First-principles data

formula	space group	system	method	remark	result
As2Cu3Fr3	R-3m	Sn at the As position (SnAs), on 1 of 8 sublattice sites	GGA-PBEsol	-	substitutional energy 1.40 eV
CS3Sc4	I4/mmm	Se at the S position (SeS) (site 2 of 2), on 1 of 12 sublattice sites	r2SCAN+SOC	doubtful: it includes the strain energy of another functional's geometry	substitutional energy 0.94 eV
Be2HgSe4Zn	Cm	-	PET-OMat-S (machine-learned potential)	-	GH 28.10 GPa; E_Hill 72.44 GPa; isotropic Poisson ratio (VRH) 0.289
CoFe5Rh2	I4/mmm	-	HSE	-	calculated band-gap energy 0.00 eV